compound  symmetry  case  method  nearest-neighbour distance dNN of Sb (neighbour: O), charge 0 [Å]  off-center distance of the Sb dopant, charge state 0 [Å]  nearest-neighbour distance dNN of Sb (neighbour: O), charge -1 [Å]  off-center distance of the Sb dopant, charge state -1 [Å]  nearest-neighbour distance dNN of Sb (neighbour: O), charge -2 [Å]  off-center distance of the Sb dopant, charge state -2 [Å]
wurtzite beryllium monoxide  #186  Sb replacing Be  HSE06  2.06  0.21  2.09  0.29  2.10  0.33